Task: estimate the result of a mean-field microkinetic model on r²SCAN+rVV10//rev-vdW-DF2 (worse than guessing on published processes) for the Rh(cod)Cp/purge/H2O/purge cycle for thermal ALD of Rh on Rh(100) (doses: 10 Pa for 2 s then 100 Pa for 10 s, with 5 s purges, cod: 1,5-cyclooctadiene) (remark: this model missed its lab check; the model has no sink for the precursor's carbon, so any that stays limits growth; saturation is unsure, as dense layers rebuild the surface; no growth of Rh, with solid C favoured; that may be false, as this functional puts deposition too far uphill).
Answer: net Rh GPC at 100 °C 0.00 atoms/nm² and net Rh GPC at 200 °C 0.00 atoms/nm²